First-principles data

* amorphous InGaZnO4, Ga atom (neighbours O at 1.87, 1.88, 1.90 and 1.95 Å; nearest metal In at 3.01 Å; 2.47 Å from the defect) at interstitial H (charge +1; as a hydroxyl; nearest metals Ga at 2.5 Å, In at 2.6 Å, In at 2.8 Å, Zn at 2.8 Å and Ga at 2.8 Å): LAK ΔSCF on r²SCAN geometries (remark: not checked against measurements; a learned potential made the glass; without the cell's charged background, about 0.2 eV higher per unit of positive charge) Ga 2p binding energy relative to the average for gallium in the defect-free film 0.66 eV
* non-crystalline Ga2O3, Ga atom (neighbours O at 1.84, 1.98, 1.98 and 2.01 Å; H at 1.60 Å; nearest metal Ga at 2.92 Å; 1.6 Å from the defect) at an O vacancy holding two H (charge 0; as two H on metals; the missing O was bonded to 3 Ga; nearest metals Ga at 1.6 Å, Ga at 1.8 Å, Ga at 2.7 Å, Ga at 2.8 Å and Ga at 3.4 Å): r²SCAN ΔSCF (remark: not checked against measurements; a learned potential made the glass) Ga 2p binding energy relative to the average for gallium in the defect-free film 0.04 eV
* a-GaZnO (Ga:Zn = 5:1), Ga atom (with a share of the trapped electrons; neighbours O at 1.90, 1.95 and 2.02 Å; nearest metal Ga at 2.48 Å; 2.84 Å from the defect) at interstitial H (charge -1; as a hydroxyl; nearest metals Ga at 2.5 Å, Ga at 2.6 Å, Ga at 2.6 Å, Ga at 2.7 Å and Ga at 2.8 Å): HSE06 ΔSCF on r²SCAN geometries (remark: not checked against measurements; a learned potential made the glass; metals trap two of the electrons, and in HSE06 such forms are almost never as stable as charge +1; without the cell's charged background, about 0.2 eV higher per unit of positive charge) Ga 2p binding energy relative to the average for gallium in the defect-free film -0.63 eV
* amorphous In-Ga-Zn oxide (In:Ga:Zn = 1:3:2), Ga atom (with a share of the trapped electrons; neighbours O at 1.84, 1.88 and 1.92 Å; nearest metal In at 2.65 Å; 4.57 Å from the defect) at interstitial H (charge -1; as a hydroxyl; nearest metals Ga at 2.4 Å, Zn at 2.5 Å, Zn at 2.5 Å, Zn at 2.7 Å and Ga at 2.7 Å): HSE06 ΔSCF on r²SCAN geometries (remark: not checked against measurements; a learned potential made the glass; metals trap two of the electrons, and in HSE06 such forms are almost never as stable as charge +1; includes a lasting rearrangement of the glass; without the cell's charged background, about 0.2 eV higher per unit of positive charge) Ga 2p binding energy relative to the average for gallium in the defect-free film -0.38 eV